First-principles data

At the GGA-PBE level, substitutional iron on the platinum site (next to 6 Te) in PtSeTe in P3̄m1 (substitution level 1/8) shows a substitutional energy of 0.80 eV.
According to GGA-PBEsol, substitutional lithium on the zinc site in rock-salt zinc oxide in Fm3̄m (substitution level 1/16) has a substitutional energy of -0.32 eV.
According to GGA-PBE, substitutional tantalum on the tungsten site in tungsten rhenium oxide (WReO₆) in P4/mmm (substitution level 1/4) has a substitutional energy of -1.51 eV.
At the GGA-PBEsol level, substitutional niobium on the tungsten site in ordered W₀.₂₅Mo₀.₇₅C in Imm2 (substitution level 1/4) shows a substitutional energy of 0.03 eV.
According to GGA-PBEsol, substitutional nitrogen on the oxygen site (next to 1 Cd and 3 Ga) in ordered CdIn₀.₅Ga₁.₅O₄ in R3̄m (substitution level 1/16) has a substitutional energy of 4.87 eV.
At the PET-OMat-S+D3(BJ) (machine-learned potential) level, substitutional niobium on the titanium site (site 2 of 2) in ordered Hf₀.₂₅Zr₀.₂₅Ti₀.₅O₂ in P2 (substitution level 1/4) shows a substitutional energy of 1.98 eV.
At the GGA-PBEsol level, substitutional zinc in copper (Cu) in Fm3̄m (substitution level 1/27) shows a substitutional energy of -0.18 eV.
According to GGA-PBE, substitutional germanium on the indium site in wurtzite indium phosphide in P6₃mc (substitution level 1/18) (remark: doubtful) has a substitutional energy of 0.97 eV.
At the GGA-PBEsol level, substitutional silver on the calcium site (site 1 of 3) in calcium zinc oxide (CaZnO₂) in P3m1 (substitution level 1/12) shows a substitutional energy of 6.30 eV.
At the MACE-MPA-0 (machine-learned potential) level, substitutional rubidium on the potassium site in KCaCO₃F in P6̄m2 (substitution level 1/4) shows a substitutional energy of 0.19 eV.
At the GGA-PBE level, substitutional arsenic on the sulfur site in ordered SnSe₀.₅S₁.₅ in R3̄m (substitution level 1/12) shows a substitutional energy of 1.64 eV.
At the GGA-PBE level, substitutional cadmium on the aluminum site in CuAu-I Al₀.₅Ga₀.₅As (substitution level 1/8) (remark: doubtful: the cell isn't fully relaxed) shows a substitutional energy of 1.39 eV.
According to DFT-LDA, substitutional tin on the indium site in ordered Sc₀.₇₅In₀.₂₅N in I4/mmm (substitution level 1/4) (remark: doubtful: it includes the strain energy of another functional's geometry) has a substitutional energy of 0.57 eV.
According to GGA-PBE, substitutional lithium on the nickel site in B2 NiGa (substitution level 1/16) has a substitutional energy of 0.12 eV.
At the r2SCAN+D3(BJ) level, substitutional nitrogen on the oxygen site (site 3 of 3) in ordered Mg₀.₆Zn₀.₄O in R3̄m (substitution level 1/20) (remark: doubtful: it includes the strain energy of another functional's geometry) shows a substitutional energy of 5.34 eV.
At the GGA-PBE level, substitutional gold on the platinum site (5-fold site) in molybdenum platinum silicide (MoPt₂Si₃) in Pmc2₁ (substitution level 1/8) shows a substitutional energy of 1.61 eV.
At the GGA-PBEsol level, Ti substituting for Zr in HfZr3C4 in Pm-3m (1 in 12) shows a substitutional energy of 0.49 eV.
At the revTPSS level, As substituting for Sn in NbSnS2 in P63/mmc (1 in 8) (remark: doubtful: it includes the strain energy of another functional's geometry) shows a substitutional energy of 0.73 eV.
At the SevenNet-0 (machine-learned potential) level, substitutional tantalum on the tungsten site in tungsten digermanide (WGe₂) in Immm ((100)-oriented, in-plane biaxial strain of +0.8%, 1 of 9 sites doped) shows a substitutional energy of -0.46 eV.
At the PET-OMat-S+D3(BJ) (machine-learned potential) level, I substituting for Se (site 3 of 3) in Mo2SSe3 in P3m1 (1 in 12) shows a substitutional energy of 0.97 eV.
At the MACE-MPA-0 (machine-learned potential) level, substitutional cobalt on the nickel site (next to 4 Al and 10 Ni) in intermetallic Ni₃Al₂ in P4/mmm (substitution level 1/24) shows a substitutional energy of 0.31 eV.
At the DFT-LDA level, Hf substituting for Zr in ZrWC2 in R-3m (1 in 7) (remark: doubtful: it includes the strain energy of another functional's geometry) shows a substitutional energy of -0.17 eV.
At the r2SCAN+D3(BJ) level, substitutional aluminum on the germanium site in ordered TiSi₀.₅Ge₀.₅ in Pmmm (ε_biaxial = -1.2%, strain plane (100) in the ordered-cell basis, doping level 1/8) shows a substitutional energy of 0.11 eV.
According to GGA-PBE, substitutional silicon on the gallium site (site 2 of 3) in ordered In₀.₃₇₅Ga₀.₃₇₅Al₀.₂₅As in P3m1 (substitution level 1/9) (remark: doubtful) has a substitutional energy of 1.08 eV.